Calculations on a gallium atom occupying a mercury lattice site in magnesium cadmium mercury telluride (MgCd₂HgTe₄) (space group I4̄2m) (1/4 substitution) with MS0 (remark: doubtful: the moment doesn't fit the electron count, so bands are partly filled on this k-mesh) yield a total spin magnetic moment of the cell of 0.505 μB and a largest atomic spin magnetic moment of 0.124 μB.
With LDA, we obtain for Zr₂N₂O (space group I4/mmm) (remark: doubtful) a CBM effective mass of 0.32 m0.
Calculations on a platinum atom occupying a nickel lattice site in Fe-Ni-Ga compound Fe₂NiGa (space group P4/mmm) (12.5% Pt doping) with PBEsol yield a near-Fermi-level density of states (DOS, window half-width ≈ 0.4 eV) of 0.772 states/eV per atom, a degree of spin polarisation around E_F of -45.24 %, a total spin magnetic moment of the cell of 39.29 μB and a largest atomic spin magnetic moment of 2.424 μB.
With r2SCAN, we obtain for the Nb-W compound Nb₅W₃ (space group P4/mmm) a V/N of 17.1 Å³/atom.
With r2SCAN, we obtain for cesium rubidium thallium chloride (CsRb₃Tl₂Cl₁₀) (space group Pmm2) (remark: doubtful) a harmonic mean of the directional hole effective masses of 1.860 m0.
With r2SCAN+D4, we obtain for Ag2BrCl3 (space group Pm) a V/N of 25.0 Å³/atom.
Calculations on an oxygen atom occupying a nitrogen lattice site in CsC₂N₂I₃ (space group Pmmn) (1/8 substitution) with r2SCAN+D4 yield a total spin magnetic moment of the cell of 1 μB and a largest atomic spin magnetic moment of 0.428 μB.
Calculations on Al substituting for Fe (site 2 of 3) in ScFe3 (space group R-3m) (11.1% Al) with r2SCAN+rVV10 yield a near-Fermi-level density of states (DOS, window half-width ≈ 0.4 eV) of 0.608 states/eV per atom, a degree of spin polarisation around E_F of -31.32 %, a total spin magnetic moment of the cell of 15.98 μB and a largest atomic spin magnetic moment of 2.723 μB.